Computed values

Task: estimate the PBEsol+SOC result for Ti₂TaNbRu₂Al₁₀ [#139].
Answer: ΔEf -0.31 eV per atom

Q: What does GGA-PBEsol give for B1 YSe(001) (slab thickness = 14.2 Å)?
A: The electronic DOS in a window of about ±0.2 eV centered on the Fermi energy is 0.445 states/eV per atom.

Task: estimate the Stillinger-Weber (force field) result for Zn3Cd5S8 [Pm].
Answer: volume per atom 22.8 Å³ per atom

Q: What does HSE give for TaRuCu₂(100) [#139] (slab thickness = 5.4 Å)?
A: The E_vac − EF is 4.51 eV.

Q: What does HSE give for Ga₂Al₃PAs₄(112̄0) [#160] (slab thickness = 4.0 Å)?
A: The calculated minimum direct band gap is 2.744 eV.

Task: estimate the r²SCAN result for Mg₄La₂IrRh(010) [#38] (slab thickness = 4.1 Å).
Answer: average nearest-neighbor distance ⟨dNN⟩ 2.623 Å, extent of the slab's atomic coordinates along the surface normal 2.763 Å and shortest interatomic contact 2.601 Å

Q: What does rev-vdW-DF2 give for SnWMoS6 [Cm]?
A: The volume per atom is 19.6 Å³ per atom.

Task: estimate the GGA-PBEsol result for a substitutional germanium impurity at the arsenic site in VMn₂As [#225] (1-in-8 replacement).
Answer: substitution energy -0.35 eV

Task: estimate the HSE result for Cd3ZnS4 [Amm2].
Answer: calculated max. energy gap near EF 2.238 eV and calculated gap between the highest occupied and lowest unoccupied levels 2.238 eV

Q: What does HSE give for Ga₄SiO₈(001) [#12] (slab thickness = 22.6 Å)?
A: The calculated minimum direct band gap is 2.951 eV.

Task: estimate the r²SCAN result for AgCuIn₂Te₄ [#121] (remark: doubtful: the gap is so narrow that the bands may be inverted).
Answer: direction-averaged hole mass mh (harmonic mean) 0.091 mₑ

Task: estimate the MACE-MPA-0 (machine-learned potential) result for PdNi₂Al₃(101) [#123] (slab thickness = 11.1 Å).
Answer: E_surf 1.90 J/m^2

Task: estimate the optB88-vdW result for a substitutional gallium impurity at the indium site in Zr₆AgIn [#200] (1-in-4 replacement).
Answer: electronic DOS in a window of about ±0.4 eV centered on the Fermi energy 1.012 states/eV per atom

Task: estimate the r²SCAN result for a substitutional silver impurity at the platinum site in Fe₂Co₂PtNi₇ [#123] (1-in-4 replacement).
Answer: unit-cell edge length a 3.550 Å, c lattice constant 10.70 Å, average distance from the dopant site to its 12 nearest neighbors 2.577 Å and change in average atomic volume 0.129 %

Task: estimate the SevenNet-l3i5+D3(BJ) (machine-learned potential) result for a substitutional copper impurity at the zinc site in Mg₂ZnS₂Se [#36] (1-in-8 replacement).
Answer: substitution energy 1.42 eV

Q: What does GGA-PBEsol give for TiMoGe₄ [#12]?
A: The electronic DOS in a window of about ±0.4 eV centered on the Fermi energy is 0.381 states/eV per atom.

Task: estimate the DFT-LDA result for ZrAgSn2 [P4/mmm].
Answer: electronic DOS in a window of about ±0.4 eV centered on the Fermi energy 0.532 states/eV per atom

Task: estimate the PET-OMat-S (machine-learned potential) result for a neutral tellurium-on-arsenic antisite in CrAsTe [#198] (24-atom host supercell, chemical potentials taken from the elemental phases).
Answer: defect formation enthalpy ΔHf 0.00 eV

Q: What does GGA-PBEsol give for a neutral tungsten-on-cobalt antisite (site 1 of 4) in Nb₂WCo₉ [#123] (supercell size: 48 atoms)?
A: The electronic DOS in a window of about ±0.4 eV centered on the Fermi energy is 0.939 states/eV per atom.

Q: What does r²SCAN give for a neutral hafnium-on-gallium antisite in LaHfAu₂Ga₂ [#38] (supercell size: 24 atoms)?
A: The electronic DOS in a window of about ±0.4 eV centered on the Fermi energy is 0.568 states/eV per atom.

Task: estimate the HSE result for IrRu₄Ni₃ [#10].
Answer: calculated electronic band gap 0.00 eV

Task: estimate the r²SCAN result for a neutral silver-on-platinum antisite (4-fold site) in Sr₂Pt₃AgSn₄ [#115] (30-atom host supercell, chemical potentials taken from the elemental phases).
Answer: defect formation enthalpy ΔHf 0.92 eV

Task: estimate the rev-vdW-DF2 result for a substitutional tungsten impurity at the niobium site (12-fold site) in Nb₅Se₄ [#87] (1-in-15 replacement) (remark: doubtful: the average over energy may be far from the value at the Fermi level itself, and can even change the other way).
Answer: electronic DOS in a window of about ±0.4 eV centered on the Fermi energy 0.586 states/eV per atom

Task: estimate the GAM result for Pd₃Au₂In₂Sn [#160].
Answer: electronic DOS in a window of about ±0.2 eV centered on the Fermi energy 0.346 states/eV per atom